Computed values

amorphous HfO2 with 6.7 OH per nm², carrying the product of O-H* + MoOF4 → O-MoOF3* + HF, reaction MoOF3* + H2 → MoHF3(OH)*, cell footprint 1.19 nm² by r²SCAN+rVV10 (remark: one patch of a glass that a learned potential made; the precursor's own reaction is doubtful) → length of the new H-O bond in the product 0.96 Å, length of the new Mo-H bond in the product 1.66 Å
Si0.5Ge0.5(100) with Si–Ge dimers each carrying OH on the Si and H on the Ge, the OH alternating sides along the row, reaction O-H* + MoO2Cl2 → O-MoOCl2(OH)*, cell footprint 1.22 nm² by r²SCAN+rVV10 (remark: one random arrangement of the alloy) → length of the new H-O bond in the product 0.97 Å, length of the new Mo-O bond in the product 1.92 Å
amorphous TiO2 with 4.1 OH per nm², carrying the product of O-H* + Ru(EtCp)(NC4H4) → O-Ru(EtCp)* + pyrrole, reaction Ru(EtCp)* + H2 → RuH(EtCp)* + H* (with that H on an atom that held the fragment), 1.46 nm² cell by r²SCAN+rVV10 (remark: one patch of a glass that a learned potential made; the path runs on past a lower product) → length of the new H-O bond in the product 0.97 Å, length of the new Ru-H bond in the product 1.67 Å
disordered RuO2 adlayer on Ru(0001) with surface OH coverage of 3.8 per nm² (model of native RuOx on Ru), reaction CoCp2 → C10H9Co* + H* (by C-H scission, and then H2O leaves to the gas, taking the surface's OH with it; CoCp2 = bis(cyclopentadienyl)cobalt), cell footprint 1.57 nm² by r²SCAN+rVV10 (remark: one patch of a glass that a learned potential made) → length of the new H-O bond in the product 0.97 Å
Cu2O(100) with 5.6 bridging OH per nm² (a model of copper's native oxide), carrying the product of O-H* + Mo(MeCp)(CO)2(NO) → O-Mo(CO)2(NO)* + MeCpH, reaction Mo(CO)2(NO)* + H2 → MoH(CO)2(NO)* + H* (with that H on an atom that held the fragment), cell footprint 1.43 nm² by r²SCAN+rVV10 → length of the new H-O bond in the product 0.97 Å, length of the new Mo-H bond in the product 1.93 Å
amorphous WO3 with 4.1 OH per nm² (a model of tungsten's native oxide), carrying the product of Ru(PhEt)(Et-chd) → Ru(PhEt)* + Et-chd, reaction Ru(PhEt)* + H2 → RuH(PhEt)* + H* (with that H on an atom that held the fragment), cell footprint 1.46 nm² by r²SCAN+rVV10 (remark: one patch of a glass that a learned potential made; the precursor's own reaction is doubtful) → length of the new H-O bond in the product 1.01 Å, length of the new Ru-H bond in the product 1.62 Å
wurtzite CoO(0001) with 5.7 bridging OH per nm² (a model of cobalt's native oxide), reaction Ru(cymene)(chd) → C16H21Ru* + H* (by C-H scission, and then H2O leaves to the gas, taking the surface's OH with it; Ru(cymene)(chd) = (1,3-cyclohexadiene)(p-cymene)ruthenium), 1.40 nm² cell by r²SCAN+rVV10 → length of the new H-O bond in the product 0.97 Å, length of the new C-Co bond in the product 2.04 Å